- gas-phase reaction InH2(NiPr2) → InH + HNiPr2: r2SCAN-D4//PBE0-D3(BJ) (remark: not checked against measurements) enthalpy of activation, ΔH‡, at T = 298 K for one step 172.5 kJ/mol
- SrNiSi3 (I4mm), after r2SCAN structural relaxation: r2SCAN with spin–orbit coupling ρλ along the a axis at constant λ 13.3 ×10⁻¹⁶ Ω m², resistivity–mean free path product for transport along c, constant-λ approximation 22.3 ×10⁻¹⁶ Ω m², resistivity-mean free path product ρλ in the constant-λ approximation (from the orientationally averaged conductivity) 15.3 ×10⁻¹⁶ Ω m²